DFT results

compound; case; theory; remark; result
the aqueous cleavage of the In-As bond of In(OH)2(H2O)-AsH2 (a cluster model of InAs) by water; 1 further explicit water, in pure water, hydrolysis; r2SCAN-D4/SMD//B3LYP-D4; "this method missed its lab check; the metal has fewer neighbors than in many solids, so may react far more easily than its film; the metal may hold too few waters; ωB97M-V's barriers on metals are below measured ones"; "Gibbs free energy barrier at 25 °C (largest rise from the reactants or any preceding minimum) 93.9 kJ mol⁻¹; common logarithm of the transition-state theory (TST) rate per bond per second in pure water at 25 °C -3.7"
InSb(110) clean surface; "reaction Ga(CH3)3(g) → Ga(CH3)2* + CH3* (dissociative adsorption; Ga(CH3)2 goes to the Sb atom and CH3 to the In atom) at two bonded surface atoms (bare In and bare Sb), lateral cell area of 1.80 nm²"; transition-state theory on ωB97M-V//r2SCAN+rVV10; r2SCAN+rVV10 missed its lab check on barriers; "common logarithm of the barrier-crossing frequency per free site, in s⁻¹, from the gas at 1 Torr and 300 °C 2.9; common logarithm of the barrier-crossing frequency per free site, in s⁻¹, from the gas at 1 Torr and 400 °C 2.4; common logarithm of the barrier-crossing frequency per free site, in s⁻¹, from the gas at 1 Torr and 500 °C 2.1; lg(k/s⁻¹), adsorbed state → TS, at 300 °C 9.7; lg(k/s⁻¹), adsorbed state → TS, at 400 °C 10.1; lg(k/s⁻¹), adsorbed state → TS, at 500 °C 10.3"